First-principles data

HSE06 predicts that a zirconium-for-titanium substitution (ZrTi) (site 2 of 3) in SrPb2Ti3O9 [Pm, #6] (1 out of 6) (remark: doubtful: it includes the strain energy of another functional's geometry) has a substitution energy of -0.76 eV.
vdW-DF-cx predicts that Tl2LiAgIBrCl2 [Pmm2, #25] (remark: doubtful: the cell and its end members may not have kept one structure) has an energy of mixing from Tl2LiAgBr2Cl2 and Tl2LiAgI2Cl2 in the Pmm2 structure of -3.819 meV/atom.
N12-SX predicts that InAl3As4 [P3m1, #156] has a theoretical smallest direct gap of 1.985 eV.
LDA gives Au substituting for Al in AlB2 [P6/mmm] (1 in 24) a density of states within about 0.4 eV of the Fermi level of 0.134 states/eV per atom.
HSE06 predicts that the MnCo5 (101) surface [P4/mmm, #123] (d_slab = 11.9 Å) (remark: doubtful) has a work function of 4.31 eV.
r2SCAN+rVV10 gives the (100) surface of TaW [P-1] (10.5 Å film) a density of states within about 0.2 eV of the Fermi level of 0.924 states/eV per atom.
WC predicts that the KTlSe3 (110) surface [Cmc21, #36] (d_slab = 6.0 Å) has an ionization potential of 4.18 eV.
rVV10 gives P substituting for Se (site 3 of 7) in Ga8TeSe7 [P1] (1 in 14) (remark: doubtful: the moment doesn't fit the electron count, so bands are partly filled on this k-mesh) a net spin moment of the cell of 0.549 μB and a largest spin moment on one atom of 0.061 μB.
OFR2 gives an oxygen-for-nitrogen substitution (ON) in HfTiN2 [R-3m, #166] (1 out of 14) a density of states within about 0.4 eV of the Fermi level of 0.404 states/eV per atom.
vdW-DF2 gives the In4GaP5 (100) surface [I-4m2, #119] (d_slab = 4.1 Å) (remark: doubtful: it includes the strain energy of another functional's geometry) a surface energy of 0.51 J/m2.
HSE06 predicts that an aluminum-for-zinc substitution (AlZn) (site 2 of 4) in Hg2Zn2S3Te [Pm, #6] (1 out of 8) (remark: doubtful: it includes the strain energy of another functional's geometry) has a substitution energy of 0.23 eV.
r²SCAN predicts that ScPd4CuGa2 [P4/mmm] has a density of states within about 0.4 eV of the Fermi level of 0.468 states/eV per atom.
v2-sregTM gives RhNi3 [P63/mmc, #194] a magnetic moment of 0.78 μB/atom.
r²SCAN predicts that the RuCoNi2 (11-20) surface [R-3m, #166] (d_slab = 3.8 Å) (remark: doubtful: it includes the strain energy of another functional's geometry) has a surface energy of 2.45 J/m2.
LDA gives PtCu6 [R-3] a density of states within about 0.4 eV of the Fermi level of 0.321 states/eV per atom.
rev-vdW-DF2 gives Sc substituting for Pt in 1T-PtS2 [P-3m1] (1 in 9) a substitution energy of -2.65 eV.